Calculated properties

According to r²SCAN, Ge4 Ir1 La2 Zn3 (space group P-4m2) has a spectral reflectance R(λ) at 450 nm of 53 %, a spectral reflectance R(λ) at 550 nm of 58 %, a spectral reflectance R(λ) at 633 nm of 60 % and a spectral reflectance R(λ) at 650 nm of 60 %.

According to r²SCAN+rVV10, C<sub>32</sub>H<sub>26</sub>N<sub>2</sub>O<sub>12</sub> (space group P-1) has an enthalpy of formation of -0.35 eV/atom.

At the r²SCAN level, Ba2 Ga3 Sn1 (space group Fmmm) shows an optical absorption per unit volume of a small spherical particle in water between 400 and 700 nm of 13 μm²/μm³ and an optical absorption per unit volume of a small spherical particle in water between 700 and 1350 nm of 4.1 μm²/μm³.

At the r²SCAN level, Ag1 Au6 Mn1 (space group Amm2) shows a volume of 17.3 Å³/atom.

According to r²SCAN, Ga1 Mg4 Rh1 (space group C2/c) has a mean Mg Bader volume of 8.6 Å³, a mean Rh Bader volume of 38.8 Å³ and a mean Ga Bader volume of 47.1 Å³.

At the r²SCAN level, Ba3 Er1 O9 Ru2 (space group P6<sub>3</sub>/mmc) shows a number of electrons in occupied 5p states per Ba atom of 5.9, a mean energy of the filled barium 5p states measured from the valence band edge of -12.08 eV, a number of electrons in occupied 5d states per Er atom of 1.3, a mean energy of the filled erbium 5d states measured from the valence band edge of -3.87 eV, a number of electrons in occupied 4d states per Ru atom of 5.7 and a mean energy of the filled ruthenium 4d states measured from the valence band edge of -4.39 eV.

According to r²SCAN+rVV10, Hf1 Te4 U1 (space group P2/m) has a nearest-neighbour bond length d(Hf–Te) of 2.89 Å and a nearest-neighbour bond length d(U–Te) of 3.04 Å.

According to r²SCAN, SrMnNiP2 (space group I-4m2) has a g(E<sub>F</sub>) of 0.35 per eV per atom.

At the r²SCAN level, Ag2 Mg8 Sn1 (space group Imm2) shows a N_4d(E<sub>F</sub>) of Ag in states/(eV·Ag atom) of 0.022, a N_5s(E<sub>F</sub>) of Sn in states/(eV·Sn atom) of 0.046 and a N_5p(E<sub>F</sub>) of Sn in states/(eV·Sn atom) of 0.33.

At the r²SCAN+rVV10 level, C12H13NO3RuSi (space group P-1) shows an enthalpy of formation of -0.21 eV/atom.

According to r²SCAN, Ti2PdPt2 (space group P4/mbm) has a total DOS at the Fermi energy calculated with SOC of 0.46 per eV per atom.

According to r²SCAN, iron (space group P6<sub>3</sub>/mmc) has a d<sub>NN</sub>(Fe–Fe) of 2.56 Å.